DFT-PBEsol gives the (10-10) face of rhombohedral Ag4CaGa2Zn (R-3m) (6.4 Å film) a mean distance to the closest neighbouring atom of 2.665 Å, a vertical distance between the film's topmost and bottommost nuclei of 6.155 Å and a shortest interatomic distance of 2.492 Å. BEEF-vdW gives the (001) surface of Cu2In (Cmcm) (8.5 Å film) a density of states within about 0.2 eV of the Fermi energy of 0.403 states/eV per atom.